{"formula": "baddeleyite-type HfO2", "case": "Nb–Sr defect pair (Nb_Hf–Sr_Hf), charge -1, atom: Nb with 7 O at 1.87 to 2.29 Å, part of the defect", "xc": "HSE06 ΔSCF on r²SCAN geometries", "remark": "such values missed their lab check, which had only other elements", "Nb 3d binding energy minus that of niobium substituting for hafnium in charge state +1 [eV]": -0.67}